Computed values

According to DFT (PBEsol), Ni₂PdSe₄ in Cmmm has an energy of formation of -0.20 eV/atom.